Ni3PdSi8 (Pm-3m) was studied in PET-OMat-S (machine-learned potential), where its ΔEf equals -0.30 eV/atom.
Ca2Se5Si (Cm) was studied in GGA-PBEsol, where its ΔEf equals -1.06 eV/atom.
2H-CuGaO2 (P63/mmc) was studied in DFT-LDA, where its ΔEf equals -1.58 eV/atom.
AuIrV6 (Pm-3) was studied in DFT-LDA, where its ΔEf equals -0.29 eV/atom.
AlMo2O8Rb (P-3m1) was studied in r2SCAN meta-GGA, where its ΔEf equals -2.44 eV/atom.
Within HSE06 hybrid DFT, A-type Y2O3 (P-3m1) is found to have a ΔEf of -3.67 eV/atom. Experiment gives Y2O3 (cubic, Ia-3) a formation enthalpy of -455.4 kcal/mol (298 K).
Cs3In2RbTe4Tl2 (Pm) was studied in r2SCAN meta-GGA, where its ΔEf equals -0.77 eV/atom.
Within optB88-vdW, Rh6TaW (P-6m2) (remark: doubtful: it includes the strain energy of another functional's geometry) is found to have a ΔEf of -0.43 eV/atom.
CGe2Si3 (Imm2) was studied in revTPSS (remark: doubtful: it includes the strain energy of another functional's geometry), where its ΔEf equals 0.13 eV/atom.
HfMoGe2 (R-3m) was studied in GGA-PBEsol, where its ΔEf equals -0.12 eV/atom.
Within vdW-DF-cx, Ge4SiSn3 (R3m) (remark: doubtful: it includes the strain energy of another functional's geometry) is found to have a ΔEf of 0.10 eV/atom.
Within PET-OMAD-S (machine-learned potential), Al5As4InSb2 (P3m1) is found to have a ΔEf of -0.26 eV/atom.
Within rev-vdW-DF2, O4ScTa (Pnc2) (remark: doubtful: it includes the strain energy of another functional's geometry) is found to have a ΔEf of -3.39 eV/atom.
Within r2SCAN meta-GGA, Ba2Bi2O2S3 (C2/m) is found to have a ΔEf of -1.73 eV/atom.
Mo3Se8Zr (P-3m1) was studied in HSE06 hybrid DFT (remark: doubtful: it includes the strain energy of another functional's geometry), where its ΔEf equals -0.62 eV/atom.
AsNaSn (P3m1) was studied in GGA-PBEsol, where its ΔEf equals -0.31 eV/atom.
BrCuK2 (Cmcm) was studied in r²SCAN+D3(BJ), where its ΔEf equals -0.83 eV/atom.
Cd2Cl2P (C2/m) was studied in r²SCAN+rVV10 (remark: doubtful: it includes the strain energy of another functional's geometry), where its ΔEf equals -0.87 eV/atom.
NiTa2W (P4/mmm) was studied in LAK (remark: doubtful: it includes the strain energy of another functional's geometry), where its ΔEf equals -0.04 eV/atom.
HgO (R3m) was studied in MACE-MPA-0 (machine-learned potential) (remark: doubtful: it relaxed to a cell whose proportions differ from the given one's by over 8%), where its ΔEf equals -0.32 eV/atom. As measured, HgO (montroydite, Pnma) has a formation enthalpy of -21.71 kcal/mol (red form).
Within MACE-MPA-0 (machine-learned potential), Ba2BiKO (P4/mmm) is found to have a ΔEf of -1.45 eV/atom.
Within r²SCAN+D3(BJ)-ATM, FrOsF6 (R-3m) is found to have a ΔEf of -2.41 eV/atom.
Within MACE-MPA-0 (machine-learned potential), ZrMoSe4 (P-6m2) (remark: doubtful: it includes the strain energy of another functional's geometry) is found to have a ΔEf of -0.88 eV/atom.
CdOSrTe (Cmc21) was studied in HSE06 hybrid DFT, where its ΔEf equals -1.58 eV/atom.
Al2Cu2Ru (Cm) was studied in HSE06 hybrid DFT, where its ΔEf equals -0.36 eV/atom.
Within r2SCAN meta-GGA, Au2GaMg (P4/mmm) is found to have a ΔEf of -0.35 eV/atom.
RbCdIrI4Cl2 (C2) was studied in r²SCAN+D3(BJ)-ATM+SOC, where its ΔEf equals -1.03 eV/atom.
In2Ni3Ti (P4/mmm) was studied in r2SCAN meta-GGA, where its ΔEf equals -0.27 eV/atom.
Within GGA-PBEsol, MnO6Sr2W (I4/m) (remark: not the ground state) is found to have a ΔEf of -2.52 eV/atom.
BiLaRb2S3Te (Pm) was studied in r2SCAN meta-GGA, where its ΔEf equals -1.47 eV/atom.
Within PET-MAD-S 1.6 (machine-learned potential), AuCuHfPt (I-4m2) is found to have a ΔEf of -0.63 eV/atom.
YZr2B6 (P6/mmm) was studied in OFR2, where its ΔEf equals -0.90 eV/atom.